Calculated properties

We ran PBEsol on VMn3Se6 in R-3, No. 148 and found that its net magnetic moment μ is 0.9 μ_B/atom.
We ran HSE06 on Co2Fe5Ni5 in C2/m (remark: doubtful: it includes the strain energy of another functional's geometry) and found that its E_form is -0.2 eV per atom.
When Zn2CuGaSe4 in Amm2, No. 38 is calculated with MACE-MPA-0 (machine-learned potential), the E_form is -0.6 eV per atom.
We ran OFR2 on ZrSnPt2Se8 in C2/m, No. 12 (remark: doubtful: it includes the strain energy of another functional's geometry) and found that its energy relative to the ordered P2/m structure is -16.68 meV/atom.